Simulation summary

Within PBEsol ΔSCF on r²SCAN geometries, V_P in ZB InP (charge +1, atom: P with 4 In at 2.52 to 2.59 Å, 4.2 Å from the defect) (remark: such values missed their lab check, which had only other elements; one k-point can split like atoms by about 0.3 eV) is found to have a core-level P 2p binding-energy shift (relative to the perfect crystal) of 0.33 eV.